r²SCAN molecular dynamics gives one impact of a neutral 50 eV Ar atom on α-cristobalite SiO2(101) at 4.9 single silanols nm⁻² after addition of HCl (2.5 nm⁻²) (incident along the normal, on a line that passes 1.64 Å from O 0.3 Å below the top and 1.97 Å from H at the top, slab at 0 K, depths below the host's highest atom, negative above it) (remark: one trajectory, not a mean) a potential energy change at 0.8 fs of -0.01 eV, a potential energy change at 5 fs of 0.01 eV, a potential energy change at 9.2 fs of 0.05 eV, a potential energy change at 13.4 fs of 0.14 eV, a potential energy change at 17.6 fs of 0.64 eV and a potential energy change at 21.8 fs of 2.44 eV.
HSE06 (partly with r²SCAN force constants) + T-matrix predicts that fluorine at the carbon position in 4H-SiC (polytype: 4H, site: C (hexagonal), charge: +3 e) (remark: not checked against measurements; the defect's scattering is probably a little low; a charged defect's resonance can depend on the cell's size; rough, as a distortion around the defect is nearly unstable) has a frequency of the lowest phonon-scattering resonance, sharp or broad, determined from scattering phase shifts of 3.6 THz.
hybrid DFT (HSE06) predicts that V_O near the a-SiO2/a-InGaZnO4 interface, model 2 (1.2 Å into the a-InGaZnO4 from interface 1) (remark: one site in one model; one charge is only metastable; the defect moves or rebonds away from this site; an unsure charge correction; a lower structure may be missing; this method missed its lab check) has a (+2/+1) charge transition level above the a-InGaZnO4 VBM of 5.69 eV and a (+2/0) charge transition level above the a-InGaZnO4 VBM of 3.91 eV.
HSE06 on r²SCAN geometries gives an O atom (bonded to 1 In and 2 Ga; 3.38 Å from the defect) at an O vacancy with one H 2.1 Å away (charge -1; as H on metal; the missing O was bonded to 3 Ga; the metals nearest to the vacant site are Ga at 1.7 Å, In at 1.7 Å, Ga at 2.7 Å, Ga at 3.3 Å and Ga at 3.4 Å) in amorphous ternary oxide containing indium and gallium in a mole ratio of 1 to 1 (remark: such values missed their lab check; a learned potential made the glass; metals trap two of the electrons, and in HSE06 such forms are almost never as stable as charge +1; includes a lasting rearrangement of the glass) an oxygen-17 quadrupolar coupling C_Q of 5.84 MHz.
rev-vdW-DF2//r²SCAN+rVV10 predicts that the reaction Hf(HCOO)* + F* + HCOOH(g) → Hf(HCOO)2* + HF(g) at the added Hf atom (originally bonded to 6 F) on HfF4(100) slab with one more HfF4 unit (1.52 nm² supercell) (remark: not checked against measurements) has a reaction energy of the ligand's uptake of -0.47 eV.
optB88-vdW//rev-vdW-DF2 gives Si2H6* + Cl* → SiH3SiH2* + HCl* at the Si-terminated (110) facet of Mo3Si with 8.9 Cl per nm² already preadsorbed (supercell area of 1.35 nm²) (remark: not checked against measurements; an adsorbed state may be short-lived; the layer rearranges into a higher form than its reference, and a lower one may exist) a ΔrE for separately adsorbed species of 0.54 eV.
TASK predicts that H_i near the a-HfO2/1L-WS2 interface (0.4 Å from interface 1 on the monolayer WS2 side, q = +1: bonded to 1 O, q = -1: bonded to 1 Hf) (remark: one site in one model; a metastable level in HSE06; its depth differs with its charge; the same calculation in HSE06 missed its lab check) has an energy separation from the monolayer WS2 VBM up to the (0/-1) transition level of 0.60 eV.
RPBE ΔSCF on r²SCAN+rVV10 geometries gives a Cl atom (in Cl2HSi; bonded to Si, and to Al of the surface) of reacted SiHCl3 (split into Cl2HSi (on Al) and Cl (on Al)) on pristine aluminum (111) substrate (0.91 nm⁻² coverage) (remark: its lab check passed, but had no case like this; other products may be lower) a Cl 2p3/2 binding energy (referenced to the Fermi level, calibrated to one measured line) of 199.40 eV.